Q: What does vdW-DF3-opt1 give for Ge2SeTe in Pmn21?
A: The conduction-band effective mass is 0.34 m₀.

Task: estimate the DFT-PBEsol result for Sr$_{2}$Zr$_{3}$O$_{8}$ in C2/m, monoclinic (under an applied pressure of 4 GPa).
Answer: conduction-band effective mass 1.18 m₀

Task: estimate the DFT-PBEsol result for Ga$_{2}$SeS in P2/m, monoclinic.
Answer: conduction-band effective mass 0.36 m₀

Task: estimate the DFT-r2SCAN result for InB$_{3}$N$_{4}$ in Amm2, orthorhombic (remark: doubtful).
Answer: conduction-band effective mass 0.39 m₀